Calculations on Zn on Ga's site next to a vacancy of P in zinc-blende GaP (F-43m) (charge +1, spin 1/2, about C3v symmetry, nucleus: Ga with 4 P at 2.36 to 2.39 Å, 3.7 Å from the atom with the most spin, mean of 3 alike) with DFT-HSE06 (remark: this charge is never the stable one; the isotropic part lacks core polarization) yield a ⁶⁹Ga isotropic hyperfine coupling of 23.4 MHz and a b(⁶⁹Ga) (axial hf term, A∥ = a + 2b) of 2.02 MHz.
With r2SCAN on HSE06 geometries, we obtain for a Sn-for-Ga substitution adjacent to a Mn-for-Ga substitution (Sn(Ga)–Mn(Ga)) in gallium mononitride (charge +1, spin 2, about C1 symmetry, nucleus: Ga with 4 N at 1.94 to 1.95 Å, 3.11 Å from the atom with the most spin) (remark: the isotropic part lacks core polarization; in a test radical the isotropic part was over 25% off the all-electron value) a ⁶⁹Ga isotropic hyperfine coupling of 17.1 MHz and a b(⁶⁹Ga) (axial hf term, A∥ = a + 2b) of 0.98 MHz.
With PBEsol on HSE06 geometries, we obtain for a Se-for-O substitution (Se(O)) in monoclinic gallium sesquioxide (charge +1, spin 1/2, on the O site with 3 Ga at a mean 1.91 Å, about C1 symmetry, nucleus: Ga with 4 O at 1.82 to 1.88 Å, 2.99 Å from the atom with the most spin) (remark: this charge is never the stable one; the isotropic part lacks core polarization) a ⁶⁹Ga isotropic hyperfine coupling of -29.0 MHz and a b(⁶⁹Ga) (axial hf term, A∥ = a + 2b) of -0.59 MHz.
With DFT-HSE06, we obtain for Ga on As's site next to a vacancy of As in zinc-blende GaAs (F-43m) (charge +2, spin 1/2, about Cs symmetry, nucleus: Ga with 3 As at 2.43 to 2.47 Å and 1 Ga at 2.46 Å, 2.46 Å from the atom with the most spin, mean of 2 alike) (remark: probably depends on the cell's size; the isotropic part lacks core polarization) a ⁶⁹Ga isotropic hyperfine coupling of 273 MHz and a b(⁶⁹Ga) (axial hf term, A∥ = a + 2b) of 44.3 MHz.